Computed values

InSiGe₂C₃N (Pm, No. 6), at the lattice parameters of GaSiGe₂C₃N
functional: HISS+SOC
electron band mass: 0.38 m_e

MgErNi₄ (F-43m, No. 216)
functional: PET-OMat-S (machine-learned potential)
Voigt–Reuss–Hill shear modulus: 62.67 GPa
polycrystalline Young's modulus (Hill): 161.8 GPa
elastic stiffness constant C11: 194.1 GPa
elastic stiffness constant C12: 96.34 GPa
elastic stiffness constant C44: 73.99 GPa
Hill-averaged Poisson ratio: 0.291